Simulation summary

TiAl(101) on LaAlO3(10−14) (rhombohedral perovskite structure) was studied in r²SCAN+rVV10 (remark: this method failed a lab check: a work of adhesion's change between two substrates), where its work of separation equals 1.83 J/m², its Wad (capped at 2γ_metal) equals 1.83 J/m² and its contact angle (CA) equals 96 deg. Li(110) on rhenium diboride-structured ReB2(10−10) was studied in r²SCAN+rVV10, where its work of separation equals 3.14 J/m², its Wad (capped at 2γ_metal) equals 1.10 J/m², its contact angle (CA) equals 0 deg and its interface distance d_int equals 1.66 angstrom.